We ran r2SCAN ΔSCF on r2SCAN+rVV10 geometries on a C atom (bonded to 2 H and 2 C; C-C 1.52 to 1.54 Å) of intact adsorbed (benzene)(1,3-cyclohexadiene)ruthenium on SiO2 (amorphous, dried, strained and exposed Si, free OH: 1.4/nm²) (adsorbate coverage of 0.69 per nm²) (remark: not checked against measurements; one small patch, and a learned potential made the glass; the surface is metastable, as it has a lower form) and found that its core-level C 1s binding-energy shift (relative to C bonded to 2 H and 2 C in gaseous Ru(C6H6)(chd)) is 1.10 eV, its initial-state part of the C 1s shift (relative to C bonded to 2 H and 2 C in gaseous Ru(C6H6)(chd)) is 1.79 eV and its final-state (screening) part of the C 1s shift (relative to C bonded to 2 H and 2 C in gaseous Ru(C6H6)(chd)) is -0.69 eV.